Simulation summary

hydroxylated α-cristobalite SiO₂(101) (single silanols, 4.9 OH/nm²), reaction O-H* + TiCp(OMe)3 → O-Ti(C5H5)(OMe)2* + MeOH (first ligand exchange), cell area 1.63 nm² | HSE06-D3(BJ)//r2SCAN+rVV10 with a ωB97M-V cluster correction (remark: not checked against measurements) | binding energy of the reactant to the surface (negative if bound): -1.38 eV | reaction energy with reactants and products at infinite separation: -0.92 eV | pre-desorption reaction energy E_rxn (vs. separated reactants): -1.57 eV | volatile by-product desorption energy: 0.65 eV
Ge(100)-(2×1), with one F on each dimer atom, etch step (*Ge)2(*GeF)GeF + MeOH(g) → (*Ge)2(*GeF)Ge(OCH3) + HF(g) (MeOH replacing F), 1.28 nm² cell | HSE06-D3(BJ)//r2SCAN+rVV10 (remark: not checked against measurements) | adsorption energy ΔE_ads of the unreacted species (more negative = more strongly bound): -0.64 eV | ΔE_rxn with reactants and products at infinite separation: -0.04 eV | energy change on forming the adsorbed products from the separated reactants: -0.61 eV | desorption energy E_des of the volatile product: 0.57 eV
hydrogen-passivated (2×1) reconstruction of the silicon (001) surface, outside the reaction site, reaction GeH3SiH3(g) → GeH3* + SiH3* (dissociative adsorption) at neighbouring atoms of two dimers in one row (bare Si and bare Si), 2.36 nm² supercell | r2SCAN+rVV10 (remark: not checked against measurements) | E_ads of the unreacted molecule (negative = bound): -0.42 eV | ΔE_rxn from the separated reactants to the product, at the most favourable site found: -2.74 eV